Simulation summary

lanthanum phosphate (LaPO4) (I41/amd)
functional: r2SCAN
smallest principal effective mass of holes: 2.90 m0
largest principal effective mass of holes: 7.58 m0
DOS effective mass m_d* for holes: 5.84 m0
VB1–VB2 splitting at the VBM: 0.45 eV
minimum splitting between the top two valence bands near the VBM: 0.00 eV
absolute VBM offset between spin channels: 0.00 eV